Computed values

r2SCAN+D3(BJ) run on monoclinic GeBiTe2Se (space group C2), +0.5% biaxial strain in the (001) plane finished: lowest Γ-point phonon frequency excluding acoustic modes (imaginary reported as negative) = 25.52 1/cm
DFT-PBEsol run on monoclinic Mg2BeHgZn2Te6 (space group C2), +6.75% shear strain between [100] and [010] (remark: doubtful) finished: static dielectric constant = 11.6
SevenNet-l3i5 (machine-learned potential) run on hexagonal BaMgOS (space group P63mc) finished: formation enthalpy = -2.14 eV/atom
DFT-HSE06 run on trigonal Ru2Al (space group P-3m1), on the lattice of Cu2Al finished: net magnetic moment μ = 0.34 Bohr magnetons per atom
optB88-vdW run on Cd3Hg2Zn3S8 (space group P3m1) (remark: doubtful: it includes the strain energy of another functional's geometry) finished: formation enthalpy = -0.68 eV/atom
OFR2 run on tetragonal Ra2MgF6 (space group I4/mmm) finished: calculated minimum vertical band gap = 6.678 eV
SCAN run on BaHfN2 (space group P4/nmm) finished: volume = 17.8 Å³/atom
HSE06+BSE run on CaBiO2Cl (space group Cmcm), on the lattice of PbBiO2Cl finished: lowest direct exciton binding energy = 0.831 eV, refractive index at λ = 589 nm from the Bethe–Salpeter equation = 2.164
DFT-PBEsol run on tetragonal TiIr2Ga (space group I4/mmm) finished: elastic constant C13 = 195.4 GPa, elastic constant C33 = 372.4 GPa, elastic constant C44 = 118.8 GPa, VRH Poisson's ratio = 0.307, aggregate compressional wave velocity VP = 5.246 km s⁻¹, polycrystalline shear wave velocity = 2.770 km s⁻¹
DFT (LDA) run on Pb3ZnS2Se2 (space group R3m) (remark: doubtful: the cell is unstable against strain in DFT) finished: elastic constant C11 = 71.00 GPa, elastic constant C12 = 68.72 GPa, elastic constant C13 = 39.71 GPa, elastic constant C33 = 49.23 GPa, elastic constant C44 = 11.34 GPa
DFT-PBEsol run on monoclinic TiV5C4N2 (space group C2) (remark: doubtful: it relaxed to a cell whose proportions differ from the given one's by over 8%) finished: aggregate compressional wave velocity VP = 10.02 km s⁻¹, polycrystalline shear wave velocity = 5.964 km s⁻¹, Debye temperature from elastic wave velocities = 951.9 K
WC run on InSnSb (space group P3m1) finished: DOS near EF (about ±0.2 eV) = 0.379 states/eV per atom, mean magnitude of the group velocity on the Fermi surface = 9.682 10⁵ m/s